Simulation summary

* near-interfacial V_N in an amorphous Al2O3/Si3N4 bilayer, both layers amorphous, 3-coordinated site (all Si) in amorphous Si3N4, 5.2 Å away from interface 2: TASK (remark: one site in one model; a metastable level in HSE06; the same calculation in HSE06 missed its lab check) trap energy E_T − E_V for the +1/0 transition, with respect to the a-Si3N4 valence band 2.28 eV, trap energy E_T − E_V for the 0/-1 transition, with respect to the a-Si3N4 valence band 1.58 eV, trap energy E_T − E_V for the -1/-2 transition, with respect to the a-Si3N4 valence band 2.86 eV